Calculated properties

HSE06+D3(BJ) predicts that CH3BrClF in Pnma has a theoretical E_g of 4.3 eV.

TASK predicts that chalcopyrite-type CuPN2 (biaxially strained by +1.6% in the (100) plane, cell otherwise fixed) has a theoretical E_g of 2.4 eV.

HSE06+D3(BJ) gives Sb3Ga3N5As in P3m1 (biaxial ε_∥ = +0.5%, (0001) plane) a theoretical E_g of 0.0 eV.

HSE06 predicts that ScB2N3 in P63/m has a theoretical E_g of 2.4 eV.